BN, N primary knock-on atom (PKA), hexagonal BN structure, bonded to 3 B, 192-atom cell at 0 K, at r2SCAN+rVV10's lattice, kicked about 3° off [0001], 88° from pointing at a bonded neighbour, on a line that passes 0.2 Å from the B atom 3.2 Å ahead, one trajectory after a recoil of 32.6 eV by PBEsol on r²SCAN geometries (remark: not checked against measurements) => stored energy E_stored of the displacement damage after structural relaxation 9.54 eV
SiC [#186], C primary knock-on atom (PKA), 4H, one of the inequivalent sites, 4 bonds to Si, 192-atom cell, T = 0 K, recoil ~3° off [0001], 68° off the vector to a bonded neighbor, impact parameter b = 0.2 Å for Si lying 3.1 Å ahead, E_PKA = 97.2 eV, single run by r2SCAN (remark: not checked against measurements) => stored energy E_stored of the displacement damage after structural relaxation 17.90 eV
WS2, S primary knock-on atom (PKA), 2H, PKA with 3 W neighbours, 150 atoms, T = 0 K, r2SCAN+rVV10 lattice, direction [-1 0.04 0.96 0.42], 4° from the closest bond vector, passing 0.2 Å from the W atom 2.4 Å ahead, one run with E_PKA = 17.2 eV by PBEsol on r²SCAN geometries (remark: not checked against measurements) => stored energy E_stored of the displacement damage after structural relaxation 6.10 eV
HfO2, O primary knock-on atom (PKA), baddeleyite-type monoclinic cell, a < b < c, β = 99°, recoil atom bonded to 4 Hf, 192-atom supercell at 0 K, PKA direction [1 0.58 -0.25], 31° off the direction to a bonded neighbour, impact parameter 1.0 Å to the O atom 2.8 Å ahead, single trajectory, PKA energy 35.7 eV by RPBE on r²SCAN geometries (remark: not checked against measurements) => stored energy E_stored of the displacement damage after structural relaxation 5.23 eV
InGaZnO4, O primary knock-on atom (PKA), layered, Ga/Zn ordering, b < a < c, PKA with 2 Ga and 2 Zn nearest neighbours, 182 atoms at 0 K, fired in the [0.08 1 0.03] direction, 40° from the closest bond, track passing 0.6 Å from the O atom 3.2 Å ahead by r²SCAN molecular dynamics (remark: not checked against measurements) => total formation energy of the relaxed defects left by a recoil of 17.2 eV 5.82 eV
GaN [#186], N primary knock-on atom (PKA), B4 (wurtzite) structure, knock-on atom with 4 bonds to Ga, 192-atom box at 0 K, knock-on direction [-0.37 1 -0.63 0.32], 20° from aiming at a first neighbour, Ga atom at forward distance 1.8 Å and lateral offset 0.7 Å by r²SCAN molecular dynamics (remark: not checked against measurements) => total formation energy of the relaxed defects left by a recoil of 29.7 eV 7.48 eV
AlAs [#216], As primary knock-on atom (PKA), PKA coordinated by 4 Al, 144-atom supercell, 0 K, recoil direction [-0.2 -1 -0.57], 29° from the direction to a bonded neighbor, impact parameter 1.2 Å with the Al atom 2.1 Å ahead, single trajectory, PKA energy 29.7 eV by PBEsol on r²SCAN geometries (remark: not checked against measurements) => stored energy E_stored of the displacement damage after structural relaxation 9.51 eV
Sb2Te3, Te primary knock-on atom (PKA), tetradymite structure, primary knock-on atom coordinated by 3 Sb, 140-atom simulation cell at 0 K with the r2SCAN+rVV10 lattice, Miller-Bravais recoil direction [0.09 0.91 -1 0.08], 16° from the nearest bond direction, straight-line path passing 0.8 Å from the Sb atom 2.9 Å ahead, single 17.2 eV recoil event by RPBE on r²SCAN geometries (remark: not checked against measurements) => stored energy E_stored of the displacement damage after structural relaxation 1.13 eV